Simulation summary

At the r²SCAN level, HfO6Pb2Ti (Imm2) (at a pressure of 12 GPa) shows a lowest Γ-point phonon frequency excluding acoustic modes (imaginary reported as negative) of 39.91 1/cm.

At the GFN1-xTB (tight binding) level, ordered Ge0.625Si0.375 (Cm) (-1% equibiaxial strain in (010)) shows a lowest Γ-point phonon frequency excluding acoustic modes (imaginary reported as negative) of 56.94 1/cm.

According to GGA-PBEsol, Al5CuRh2 (Pm) has a lowest Γ-point phonon frequency excluding acoustic modes (imaginary reported as negative) of 92.05 1/cm, a dimensionless electron–phonon coupling λel-ph of 0.251 and a 300 K electron mean free path of 11.75 nm.

According to PET-OMat-S (machine-learned potential), SrTiIrIn (F-43m) has a lowest Γ-point phonon frequency excluding acoustic modes (imaginary reported as negative) of 95.00 1/cm.

According to r2SCAN+rVV10, SSnTe (C2/m) (+1.6% (100) biaxial strain, out-of-plane dimension fixed) has a lowest Γ-point phonon frequency excluding acoustic modes (imaginary reported as negative) of 59.84 1/cm.

According to EAM (force field), MgPd5 (Cmmm) has a lowest Γ-point phonon frequency excluding acoustic modes (imaginary reported as negative) of 103.3 1/cm.

At the GFN1-xTB (tight binding) level, ordered Sn0.875Si0.125 (R3m) (+1.5% equibiaxial strain in (11-20)) shows a lowest Γ-point phonon frequency excluding acoustic modes (imaginary reported as negative) of 24.73 1/cm.

According to MACE-MPA-0+D3(BJ) (machine-learned potential), S6SnTiZr (Cm) (+1.6% (001) biaxial strain, out-of-plane dimension fixed) has a lowest Γ-point phonon frequency excluding acoustic modes (imaginary reported as negative) of -89.34 1/cm.